Crystal & System & Functional & Distance from Te to Si (the nearest Si) [Å] & Distance from Te to Si (the 2nd to 4th nearest Si) [Å] \\
\hline
c-silicon & $\mathrm{Te_{Si}}$ defect, q = +1, spin S = 1/2 & r2SCAN meta-GGA & 2.63 & 2.66 \\